DFT results

Task: estimate the HSE06 ΔSCF on r2SCAN+rVV10 geometries result for a Hf atom (in C2H8HfInO3; bonded to 3 O, and to 2 O of the surface) of the adsorbed product of the step Hf-O-H* + InMe3 → Hf-O-InMe2* + CH4 (earlier: HfCl4 binds at O-H and loses Cl as HCl, then H2O replaces the grafted group's Cl with OH, releasing HCl (three times)) on α-cristobalite SiO2(101) with 4.9 single silanols per nm² (coverage 0.61 per nm²) (remark: its lab check passed, but had no case like this; its calibration, in a metal, may not carry over; the product may have lower forms; less sure for a transition metal in a compound).
Answer: Hf 4f7/2 binding energy (referenced to the vacuum level of the adsorbate-free surface, calibrated to one measured line) 22.48 eV

Q: What does PBEsol ΔSCF on r2SCAN+rVV10 geometries give for a Hf atom (bonded to 4 O, and to N of the surface) of intact adsorbed Hf(OMe)4 on clean (100) surface of TiN (surface coverage 0.86 nm⁻²) (remark: its lab check passed, but had no case like this; its calibration, in a metal, may not carry over; less sure for a transition metal in a compound)?
A: The Hf 4f7/2 binding energy (referenced to the Fermi level, calibrated to one measured line) is 15.67 eV.

Q: What does HSE06 ΔSCF on r2SCAN+rVV10 geometries give for a surface Hf atom (bonded to 6 O, and to O of the adsorbate; 1.6 Å below the adsorbate-free surface's top heavy atom) beside the adsorbed product of the step O-H* + Hf(MeCp)2Me(OMe) → O-Hf(MeCp)Me(OMe)* + MeCpH on hydroxylated monoclinic HfO2(-111), with 2.3 terminal OH and 2.3 bridging OH per nm² (coverage 0.76 per nm²) (remark: its lab check passed, but had no case like this; its calibration, in a metal, may not carry over; the product may have lower forms; less sure for a transition metal in a compound)?
A: The Hf 4f7/2 binding energy (referenced to the vacuum level of the adsorbate-free surface, calibrated to one measured line) is 21.47 eV.

Task: estimate the r2SCAN ΔSCF on r2SCAN+rVV10 geometries result for a Hf atom (in C6H18HfN3; bonded to 3 N, and to Si of the surface) of the adsorbed product of the step Si-H* + Hf(NMe2)4 → Si-Hf(NMe2)3* + HNMe2 on 4H-SiC(0001) with a full monolayer of hydrogen atop the surface silicon atoms (surface coverage 1.02 nm⁻²) (remark: its lab check passed, but had no case like this; its calibration, in a metal, may not carry over; the product may have lower forms; less sure for a transition metal in a compound).
Answer: Hf 4f7/2 binding energy (referenced to the vacuum level of the adsorbate-free surface, calibrated to one measured line) 20.61 eV

Task: estimate the HSE06 ΔSCF on r2SCAN+rVV10 geometries result for a Hf atom (bonded to 10 C and 2 Cl, and to O of the surface) of intact adsorbed HfCp2Cl2 on amorphous Al2O3 with 7.2 OH groups/nm² (surface coverage 0.90 nm⁻²) (remark: its lab check passed, but had no case like this; one small patch, and a learned potential made the glass; the surface is metastable, as it has a lower form; its calibration, in a metal, may not carry over; less sure for a transition metal in a compound).
Answer: Hf 4f7/2 binding energy (referenced to the vacuum level of the adsorbate-free surface, calibrated to one measured line) 21.57 eV

Task: estimate the r2SCAN ΔSCF on r2SCAN+rVV10 geometries result for a Hf atom (bonded to 4 Br, and to 2 O of the surface) of intact adsorbed HfBr4 on half-monolayer (2×1) phase of O in triply coordinated sites on Mo(110) (surface coverage 0.89 nm⁻²) (remark: its lab check passed, but had no case like this; partly dissociated, with a bond stretched by over 18%; its calibration, in a metal, may not carry over; less sure for a transition metal in a compound).
Answer: Hf 4f7/2 binding energy (referenced to the Fermi level, calibrated to one measured line) 16.34 eV

Task: estimate the PBEsol ΔSCF on r2SCAN+rVV10 geometries result for a Hf atom (in Cl3Hf; bonded to 3 Cl, and to 3 F of the surface) of reacted HfCl4 (split into Cl3FHf (with F from the slab, on F) and Cl (on Si)) on F/Si(100)-(2×1) (1 ML, one F per dimer atom) (surface coverage 0.85 nm⁻²) (remark: its lab check passed, but had no case like this; its calibration, in a metal, may not carry over; other products may be lower; less sure for a transition metal in a compound).
Answer: Hf 4f7/2 binding energy (referenced to the vacuum level of the adsorbate-free surface, calibrated to one measured line) 22.97 eV

Task: estimate the r2SCAN ΔSCF on r2SCAN+rVV10 geometries result for a Hf atom (bonded to 3 N and 5 C) of intact adsorbed HfCp(NMe2)3 on bare Ir(111) (coverage 0.98 per nm²) (remark: its lab check passed, but had no case like this; its calibration, in a metal, may not carry over; less sure for a transition metal in a compound).
Answer: Hf 4f7/2 binding energy (referenced to the Fermi level, calibrated to one measured line) 15.99 eV

Task: estimate the HSE06 ΔSCF on r2SCAN+rVV10 geometries result for a Hf atom (in Cl3Hf; bonded to 3 Cl, and to 2 O of the surface) of the adsorbed product of the step O-H* + HfCl4 → O-HfCl3* + HCl on GaAs(110) with one OH adsorbed at each top-layer Ga site and one H at each top-layer As site (surface coverage 0.74 nm⁻²) (remark: its lab check passed, but had no case like this; the surface is metastable, as it has a lower form; its calibration, in a metal, may not carry over; the product may have lower forms; less sure for a transition metal in a compound).
Answer: Hf 4f7/2 binding energy (referenced to the vacuum level of the adsorbate-free surface, calibrated to one measured line) 21.37 eV

Q: What does PBEsol ΔSCF on r2SCAN+rVV10 geometries give for a Hf atom (in Cl2H2HfN; bonded to N and 2 Cl, and to 4 N of the surface) of the adsorbed product of the step N-HfCl3* + NH3 → N-HfCl2(NH2)* + HCl (earlier: HfCl4 binds at N-H and loses Cl as HCl) on β-Si3N4(0001) surface with 6.0 NH2 and 6.0 NH groups per nm² (surface coverage 0.67 nm⁻²) (remark: its lab check passed, but had no case like this; its calibration, in a metal, may not carry over; the product may have lower forms; less sure for a transition metal in a compound)?
A: The Hf 4f7/2 binding energy (referenced to the vacuum level of the adsorbate-free surface, calibrated to one measured line) is 19.53 eV.

Task: estimate the HSE06 ΔSCF on r2SCAN+rVV10 geometries result for a Hf atom (in Cl3Hf; bonded to 3 Cl, and to 2 O of the surface) of the adsorbed product of the step HfCl4 → HfCl3* + Cl* on bare wurtzite ZnO(10-10) (coverage 0.75 per nm²) (remark: its lab check passed, but had no case like this; its calibration, in a metal, may not carry over; the product may have lower forms; less sure, as electrons probably drifted into a level that the hole pulls down; less sure for a transition metal in a compound).
Answer: Hf 4f7/2 binding energy (referenced to the vacuum level of the adsorbate-free surface, calibrated to one measured line) 22.72 eV